First-principles data

compound & symmetry & method & result \\
\hline
Ca3Ga4Si2 & #12 & mBEEF & average DOS within approximately ±0.2 eV of the Fermi level 0.266 states/eV per atom \\
CsCuAs & #12 & DFT-PBEsol & average DOS within approximately ±0.2 eV of the Fermi level 0.681 states/eV per atom; Voigt–Reuss–Hill shear modulus 11.44 GPa; aggregate Young's modulus Y (VRH) 29.50 GPa; Voigt-Reuss-Hill Poisson ratio ν_VRH 0.289; longitudinal wave velocity of the polycrystalline aggregate 2.773 km s⁻¹; transverse wave speed cT in a polycrystalline solid 1.511 km s⁻¹ \\